DFT results

According to r2SCAN, WHfN2 (P-6m2) (on the lattice of WMoN2) (remark: doubtful) has a c-axis Drude plasma frequency of 0.969 eV.
At the PBEsol level, TiV2CN2 (P-6m2) shows a c-axis Drude plasma frequency of 2.451 eV, a bulk resistivity × MFP, directional mean of 10.66 10⁻¹⁶ Ω m², a basal-plane ρλ of 8.691 10⁻¹⁶ Ω m², a product of resistivity and electron mean free path along the c direction of 19.47 10⁻¹⁶ Ω m², a Hill-averaged Poisson ratio of 0.229 and a longitudinal wave velocity of the polycrystalline aggregate of 9.854 km s⁻¹.
According to r2SCAN, Ti2NbCN2 (I4/mmm) (remark: doubtful) has a c-axis Drude plasma frequency of 3.977 eV.
At the PBEsol level, AgAl₄ (#139) (in the unit cell of CuAl₄) (remark: doubtful) shows a c-axis Drude plasma frequency of 7.139 eV and a product of resistivity and electron mean free path along the c direction of 10.43 10⁻¹⁶ Ω m².